Simulation summary

MS2 run on TiNbCN in I-4m2 (remark: doubtful: it includes the strain energy of another functional's geometry) finished: energy of mixing ΔE_mix (reference states: TiNbN₂ and TiNbC₂, both in space group P4/mmm) = -33.06 meV per atom
MS2 run on Ti2Nb2C3N in I4/mmm (remark: doubtful: it includes the strain energy of another functional's geometry) finished: energy of mixing ΔE_mix (reference states: TiNbN₂ and TiNbC₂, both in space group P4/mmm) = -39.90 meV per atom